First-principles data

Task: estimate the r²SCAN result for orthorhombic CuPtO₂ in Pmna.
Answer: maximum magnetic moment on an individual atom 0.58 μ_B, μ0M 0.00 T and energy of the lowest non-ferromagnetic order relative to the ferromagnetic state -32.9 meV per magnetic atom

Q: What does HSE06 give for tetragonal Si₂O₃(SO₄) in I-4c2?
A: The enthalpy of formation is -2.20 eV/atom.

Q: What does r2SCAN+U give for cubic MnPdF₆ in Fm-3m?
A: The total magnetic moment per atom is 0.62 μB/atom.

Q: What does r²SCAN give for cubic Sr₂HgSn in Fm-3m?
A: The calculated band gap is 0.40 eV.